Be2PbSiP4 (I-4) / r²SCAN+rVV10 / formation energy from the elements -0.24 eV per atom
orthorhombic Y4NiGa3 (Pmm2) / DFT-r2SCAN / density ρ 5.63 g cm⁻³ / energy above the lowest-energy combination of other phases 47 meV per atom / atomization energy per atom 4.33 eV per atom / DOS at the Fermi level 0.68 per eV per atom
A15 Ti3Ir(110) (Pm-3n) / DFT-r2SCAN / γ_surf 2.18 J m⁻²
hexagonal Cu5In (P-62m) / DFT-r2SCAN / calculated energy band gap 0.00 eV